Q: What does r²SCAN give for Sc8Ti (I4/mmm, no. 139)?
A: The hyperbolic window width is 0.00 eV and the average imaginary part of the interband relative permittivity (800–2500 nm) is 33.

Q: What does r²SCAN give for Ta3Fe2 (P4/mmm)?
A: The DOS at the Fermi level (SOC included) is 0.64 per eV per atom and the cohesive energy per atom with spin-orbit coupling (SOC) is 6.39 eV atom⁻¹.

Q: What does r²SCAN give for Ag2Cl8Cu3 (P-1, no. 2)?
A: The cell volume per atom is 22 Å³/atom.

Q: What does r²SCAN give for Ni4AuZn5 (P4/mmm)?
A: The interband ε2 at 0.5 eV is 44, the interband ε2 at 0.75 eV is 26, the interband ε2 at 1 eV is 21, the interband ε2 at 1.25 eV is 20, the interband ε2 at 1.5 eV is 19 and the interband ε2 at 2 eV is 12.

Q: What does r²SCAN give for AlAsGaP (R3m, no. 160)?
A: The magnitude of e²qQ/h at the Al site is 0.911 MHz, the frequency of the uppermost Al NQR line is 0.273 MHz, the arsenic electric field gradient (Vzz) is 6.59 ×10²¹ V/m², the EFG asymmetry (As) is 0.00, the magnitude of e²qQ/h at the As site is 49.6 MHz and the frequency of the uppermost As NQR line is 24.8 MHz.

Task: estimate the r²SCAN result for PbCuF4 (I4/mcm).
Answer: E_form -2.2 eV atom⁻¹

Q: What does r²SCAN give for HfNiP (P63/mmc, no. 194)?
A: The absorption cross section per particle volume (C_abs/V) for a small sphere immersed in water, 400 to 700 nm is 13 μm²/μm³ and the absorption cross section per particle volume (C_abs/V) for a small sphere immersed in water, 700 to 1350 nm is 7.7 μm²/μm³.

Task: estimate the r²SCAN result for Mg2IrGe2 (C2/m).
Answer: cell volume per atom 18 Å³/atom

Q: What does r²SCAN give for AlMg2Sn (I4/mmm, no. 139)?
A: The real dielectric function ε1(633 nm) is -31 and the Im(ε) at 633 nm is 38.

Task: estimate the r²SCAN result for Ir4Ti3Zn (Pmma, no. 51).
Answer: reflectance at 450 nm 53 %, reflectance at 550 nm 53 %, reflectance at 633 nm 52 % and reflectance at 650 nm 52 %

Task: estimate the r²SCAN result for Cd2CsF7Na2 (I4/mmm, no. 139).
Answer: average Cs Bader charge 0.92 e, average Na Bader charge 0.90 e, average Cd Bader charge 1.49 e and average F Bader charge -0.81 e

Task: estimate the r²SCAN result for Ca3Ga2Si2 (C2/m, no. 12).
Answer: interband ε2 at 3 eV 14 and interband ε2 at 5 eV 7.1

Task: estimate the r2SCAN+U result for BiFe2MgO6 (R3, no. 146).
Answer: magnitude of e²qQ/h at the Mg site 2.51 MHz and frequency of the uppermost Mg NQR line 0.753 MHz

Q: What does r²SCAN give for Eu2O2Cl (P-3m1)?
A: The E_form is -3.2 eV atom⁻¹.

Q: What does r²SCAN give for Co3Pd4 (C2/m, no. 12)?
A: The elastic modulus c44 is 93.2 GPa, the elastic modulus c55 is 58.7 GPa, the elastic modulus c66 is 94.9 GPa, the elastic modulus c15 is -17.4 GPa, the elastic modulus c25 is 0.5 GPa and the elastic modulus c35 is 31.3 GPa.

Q: What does r²SCAN give for CaFLiO6Ta2 (Imma, no. 74)?
A: The a-axis electron effective mass is 0.66 mₑ, the me* along c is 0.80 mₑ and the me* along b is 1.5 mₑ.

Q: What does r²SCAN give for Ca3Ge4Zn4 (Immm, no. 71)?
A: The reflectance at 450 nm is 59 %, the reflectance at 550 nm is 55 %, the reflectance at 633 nm is 53 % and the reflectance at 650 nm is 52 %.

Q: What does r²SCAN give for β-GeN2Sr2?
A: The solar absorptance of an opaque sample is 73 %, the T_lum (film thickness 10 nm) is 74 %, the hyperbolic window width is 0.56 eV and the average imaginary part of the interband relative permittivity (800–2500 nm) is 4.1.

Task: estimate the r²SCAN result for AlMg2P2Ru5 (P4/mbm, no. 127).
Answer: shear modulus G 95.5 GPa, Young's modulus of elasticity 245 GPa, Poisson ratio 0.28, ρ_calc 7.50 g/cc, bulk modulus 186 GPa and Ranganathan–Ostoja-Starzewski anisotropy index 0.09

Task: estimate the r2SCAN+rVV10 result for Ag3PTe4 (Pmn21, no. 31).
Answer: elastic modulus c11 57.2 GPa, elastic modulus c12 35.8 GPa, elastic modulus c13 24.2 GPa, elastic modulus c22 60.5 GPa, elastic modulus c23 34.3 GPa and elastic modulus c33 66.7 GPa

Task: estimate the r²SCAN result for SrLa2SnC (P4/mmm).
Answer: La–C nearest-neighbor distance 2.60 Å, Sr–C nearest-neighbor distance 2.67 Å and Sr–Sn nearest-neighbor distance 3.68 Å

Q: What does r2SCAN+rVV10 give for Sb4Sn5Te (Immm, no. 71)?
A: The elastic modulus c44 is 19.6 GPa, the elastic modulus c55 is 44.2 GPa and the elastic modulus c66 is 18.1 GPa.

Task: estimate the r²SCAN result for manganese aluminum germanide (MnAlGe) (Cm, no. 8).
Answer: elastic modulus c44 86.3 GPa, elastic modulus c55 81.7 GPa, elastic modulus c66 93.1 GPa, elastic modulus c15 -15.6 GPa, elastic modulus c25 -10.8 GPa and elastic modulus c35 12.1 GPa

Q: What does HSE06 give for LuYCr2O8 (F222)?
A: The largest sphere-integrated Cr moment magnitude is 0.79 μB.

Task: estimate the r2SCAN+rVV10 result for GeHfTe (P4/nmm, no. 129).
Answer: hafnium electric field gradient (Vzz) 4.44 ×10²¹ V/m², EFG asymmetry (Hf) 0.00, magnitude of e²qQ/h at the Hf site 362 MHz, frequency of the uppermost Hf NQR line 77.5 MHz, germanium electric field gradient (Vzz) -16.5 ×10²¹ V/m² and EFG asymmetry (Ge) 0.00

Task: estimate the r2SCAN shifted to the HSE06 gap result for CuScSe3Sr (Cmcm, no. 63).
Answer: zero-frequency electronic refractive index 2.69, electronic dielectric constant 7.26, n at 589 nm 3.01, Δn(λ → ∞) 0.151, optical birefringence at 589 nm 0.198 and direct absorption onset at α = 1 μm⁻¹ 1.90 eV

Q: What does r2SCAN+U+rVV10 shifted to the HSE06 gap give for V3Cl8 (C2/m)?
A: The computed energy difference ΔE (absorption onset minus band gap) is 0.03 eV, the direct absorption onset at α = 10 μm⁻¹ is 1.10 eV, the absorption coefficient at 589 nm from direct transitions is 0.00 per μm and the theoretical maximum power conversion efficiency of a 0.5 μm thick solar cell from direct absorption is 22.7 %.

Q: What does r2SCAN+rVV10 shifted to the HSE06 gap give for CsKPtSe2 (Imm2, no. 44)?
A: The index of refraction along a at a wavelength of 589 nm is 2.97, the b-axis refractive index at 589 nm is 2.55 and the refractive index n in the crystallographic c direction at λ = 589 nm is 2.14.

Q: What does r²SCAN give for Li3Nb4O12 (P1, no. 1)?
A: The incompressibility is 97 GPa.

Task: estimate the r²SCAN result for CsF11Sb2 (P21/c, no. 14).
Answer: shear modulus G 5.9 GPa, Young's modulus of elasticity 14.9 GPa, Poisson ratio 0.26, ρ_calc 4.06 g/cc, bulk modulus 10.0 GPa and Ranganathan–Ostoja-Starzewski anisotropy index 1.1

Q: What does r2SCAN+U give for BaMnAsO6 (P312)?
A: The net spin moment is 0.2 μB/atom.

Q: What does r²SCAN give for MnAu4Zn5 (P4/mmm)?
A: The E_form is -0.2 eV atom⁻¹.